Within r²SCAN, rhombohedral BeSiF6 (R-3, rhombohedral) is found to have a G-modulus of 72 GPa and a Young's modulus of 160 GPa.
MgB2Se4 (I-4) was studied in r2SCAN+rVV10, where its G-modulus equals 31 GPa and its Young's modulus equals 81 GPa.
Within r²SCAN, hexagonal LiAl3B8 (P6/mmm, hexagonal) is found to have a G-modulus of 132 GPa and a Young's modulus of 321 GPa.
Ti3GeN2 (P63/mmc) was studied in r²SCAN, where its G-modulus equals 125 GPa and its Young's modulus equals 313 GPa.
Within r²SCAN, cubic In2AlS4 (Fd-3m, cubic) is found to have a G-modulus of 25 GPa and a Young's modulus of 69 GPa.
Ca2InGa2GeSi2O12F (P21/m) was studied in r²SCAN, where its G-modulus equals 54 GPa and its Young's modulus equals 140 GPa.
Within r²SCAN, hexagonal Pd3As2Se (P6_3/mmc, hexagonal) is found to have a G-modulus of 26 GPa and a Young's modulus of 73 GPa.
Within r²SCAN, tetragonal Ca3YTe4 (P4/mmm, tetragonal) is found to have a G-modulus of 29 GPa and a Young's modulus of 71 GPa.